[Sn(C₆H₅N₃)(H₂O)₃]²⁺ in aqueous solution, seesaw, singlet, ligand bound by 1 ring N, protonated at ring N; ligand, in any protonation state: benzotriazole | B3LYP-D4/C-PCM with 12 explicit outer waters | average Sn–N bond distance to the ligand ring 2.344 Å | average Sn–O distance to the coordinated water molecules 2.360 Å | number of H-bonds donated to outer-shell waters 7 | number of hydrogen bonds accepted from outer-sphere water molecules 2